## Cs2MoCl5 (#123)
HSE06 results
remark: not the ground state
mass per unit volume: 3.112 g/cc
nearest-neighbor distance averaged over all atoms: 2.753 angstrom
lattice parameter a: 7.611 angstrom
unit cell dimension c: 4.966 angstrom
average Cl-site bond length (first coordination sphere): 2.454 angstrom

## TiNbAu (#129), +0.8% [100] uniaxial strain
MACE-MPA-0 (machine-learned potential) results
softest optical mode frequency at q = 0 (negative if unstable): 76.76 1/cm

## SrBeAsH (P3m1)
GW (G0W0 from r2SCAN) results
theoretical Eg: 2.46 eV

## NbNi2Al3 (#123)
r2SCAN-L results
theoretical Eg: 0.00 eV

## PdNi2Al (P4/mmm), at 5 GPa
PBEsol+DMFT results
maximum long-time d-shell magnetic moment in the paramagnetic phase: 0.213 μB
largest instantaneous d-shell moment m_inst: 1.003 μB
quasiparticle mass enhancement factor m*/mb: 1.797

## KNaAu2S2 (Amm2)
HSE06 results
theoretical minimum direct band gap: 3.015 eV
hole conductivity effective mass (directional harmonic mean): 0.902 m0
polycrystalline shear modulus in the Voigt-Reuss-Hill approximation: 4.47 GPa
aggregate Young's modulus Y (VRH): 11.89 GPa
VRH Poisson's ratio: 0.331
longitudinal sound velocity vl (polycrystalline): 1.822 km s⁻¹

## FePd2Pt (#123)
PBEsol results
V/N: 14.1 Å3/atom

## Ba3SSe2 (#71)
r2SCAN results
static k value: 12.8

## PdNi5 (#187)
PBEsol results
softest optical mode frequency at q = 0 (negative if unstable): 60.69 1/cm

## MgAcGeBr (#166)
r2SCAN+D3(BJ) results
remark: without LO-TO splitting
highest-frequency Γ mode without LO–TO splitting: 281 1/cm

## ordered YOI0.5Br0.5 (#12)
LDA results
remark: doubtful: it includes the strain energy of another functional's geometry
formation energy: -3.22 eV/atom

## ordered MgS0.4Se0.2Te0.4 (#160)
r2SCAN results
hole conductivity effective mass (directional harmonic mean): 0.542 m0